DFT results

cubic SrTiO₃(110) deposited on cubic La₂O₃(110) | r2SCAN+rVV10 | work of separation 1.80 J/m² | shortest distance across 1.89 Å | interface dipole 1.70 eV
hexagonal Cd(101̄0)/tetragonal ZnGeP₂(101) | r2SCAN+rVV10 with HSE06 band edges (remark: this method failed a lab check: a barrier's change between two metals on one substrate) | electron barrier 1.14 eV | hole barrier 0.73 eV